orthorhombic MoPt₅ in Cmmm by EAM (force field) → GH 51.72 GPa, isotropic Young's modulus in the Voigt–Reuss–Hill (VRH) scheme 145.0 GPa, ν (Hill average) 0.402, polycrystalline longitudinal sound velocity 4.021 km/s, transverse wave speed cT in a polycrystalline solid 1.629 km/s, θD from the mean sound velocity 221.6 K